DFT results

monoclinic Fe3 Ni1 Pt1 Ti1 (Pm, monoclinic), on the lattice of MnFe3PtNi | vdW-DF2 (remark: doubtful) | net magnetization 0.99 Bohr magnetons per atom
TlRhCrO6 (P312) | PBEsol | mean density of states in a window of roughly ±0.2 eV centred on EF 0.497 states/eV per atom | largest atomic spin magnetic moment 0.809 μB
tetragonal Al2 As3 In4 Sb3 (P-4m2, tetragonal), -1.2% biaxial strain in the (001) plane | TASK (remark: doubtful) | k at 589 nm 0.365
orthorhombic Cu1 Pd1 Ti4 (Cmmm, orthorhombic) | r2SCAN | volume 15.7 Å^3/atom